DFT results

Fe3Si (space group Fm-3m) / LDA (VWN) / net magnetization 1.08 μB per atom; vs expt.: saturation moment per atom 1.2 μB (DO3, extrapolated to 0 K)
U-Pt-In compound UPt2In (space group I4/mmm) / HISS / net magnetization 0.00 μB per atom
hexagonal Gd2O3, +1.6% biaxial strain parallel to (11-20) / PBE0 / net magnetization 2.80 μB per atom
Sc2TiGe (scandium titanium germanide) (space group Cmcm) / DFT (PBEsol) (remark: doubtful: it relaxed to a cell whose proportions differ from the given one's by over 8%) / net magnetization 0.31 μB per atom
Fe2Ge4SeTe5 (space group C2/m) / hybrid DFT (HSE06) / net magnetization 0.64 μB per atom
Zn-Ni-Pd compound ZnNiPd6 (space group P4/mmm) / optPBE-vdW / net magnetization 0.08 μB per atom
Cu-Pt-Ni compound Cu3Pt2Ni (space group P3m1) / optB86b-vdW / net magnetization 0.05 μB per atom
Fe-Pt-Pd-Ni compound Fe3PtPdNi7 (space group Pmmm), [010], [001] shear strain component = +5.4% / DFT (PBEsol) / net magnetization 1.14 μB per atom
FrCrF6 (francium chromium fluoride) (space group R-3m), spins antiparallel between neighbouring (0001) planes / DFT (PBEsol) / net magnetization 0.00 μB per atom
Sc-Mn-Pt compound ScMnPt2 (space group P4/mmm), -3.6% biaxial strain parallel to (001) / DFT (PBEsol) / net magnetization 0.94 μB per atom
VCrMnGe (space group F-43m) / SOGGA (remark: doubtful) / net magnetization 0.48 μB per atom
Ba2FeO5 (barium iron oxide) (space group I4mm), FM configuration / SOGGA / net magnetization 0.25 μB per atom
FeAlAg2Cl6I2 (space group P1), moments aligned ferromagnetically / DFT (PBEsol) / net magnetization 0.42 μB per atom
V-Au compound VAu4 (space group C2/m) / WC / net magnetization 0.00 μB per atom; vs expt.: VAu4 (I4/m): saturation moment per atom 0.2 μB (approximate, one of several experimental values)
MnCu2GeS4 (space group I-42m), +1% biaxial strain parallel to (001) / rVV10 / net magnetization 0.62 μB per atom
Co6BSnPb (space group F-43m) / AM05 / net magnetization 0.21 μB per atom
Li3ReH6 (space group Fm-3m) / DFT (PBEsol) / net magnetization 0.20 μB per atom
C12H10CuN12 (space group P-1), -1.5% biaxial strain parallel to (001) / r2SCAN+D3(BJ) / net magnetization 0.03 μB per atom
MnCl2 (space group P4/nbm) / DFT-LDA / net magnetization 0.00 μB per atom
Nb-Co-Ti compound NbCo6Ti5 (space group Cmmm) / DFT (r2SCAN) / net magnetization 0.55 μB per atom
MnIr2Ge (manganese iridium germanide) (space group Fm-3m) / DFT (PBEsol) / net magnetization 1.24 μB per atom
Cu-Co-Sn compound CuCo2Sn2 (space group Pmma), +0.8% biaxial strain parallel to (100) / DFT (r2SCAN) / net magnetization 0.33 μB per atom
K3MnCl5 (potassium manganese chloride) (space group I4/mcm) / DFT (r2SCAN) / net magnetization 0.56 μB per atom
TiMn2Se6 (space group P-3m1) / HSE12 / net magnetization 0.67 μB per atom
Sc2MnAgC (scandium manganese silver carbide) (space group P4/mmm), [001], [110] shear strain component = +2.25% / DFT (PBEsol) / net magnetization 0.00 μB per atom
Mn-Co compound Mn6Co7 (space group R-3m) / DFT (r2SCAN) / net magnetization 2.32 μB per atom
Gd-Sc-Cu compound GdScCu4 (space group Pmna) / hybrid DFT (HSE06) / net magnetization 1.26 μB per atom
SrVFeP2 (strontium vanadium iron phosphide) (space group I-4m2) / DFT (r2SCAN) (remark: doubtful) / net magnetization 0.20 μB per atom
V2Mn2C3 (vanadium manganese carbide) (space group C2/m) / DFT (PBEsol) / net magnetization 0.21 μB per atom
CsYMnCl6 (cesium yttrium manganese chloride) (space group P312) / DFT-LDA / net magnetization 0.56 μB per atom
Co-Ni-Cu compound Co5NiCu4 (space group P3m1) / v2-sregTM / net magnetization 0.87 μB per atom
Co-Ni compound Co3Ni2 (space group P4/mmm), +2.25% biaxial strain parallel to (110) / DFT (PBEsol) / net magnetization 1.26 μB per atom; vs expt.: unstrained Co0.6Ni0.4 (alloy, Fm-3m): saturation moment per atom 1.33 μB